First-principles data

a-ZrO2 on a-Al2O3, Zr atom (bonded to 1 H at 1.89 Å and 6 O at 2.08 to 2.33 Å; bonded to the added H; 1.6 Å into the amorphous ZrO2 from the interface) at interstitial H (charge -1; 0.3 Å into the amorphous ZrO2 from the interface) in a stack | HSE06 ΔSCF (remark: atoms' shifts narrowly missed their lab check; one small model of the interface) | Zr 3d core-level shift relative to the same atom in the defect-free structure -0.69 eV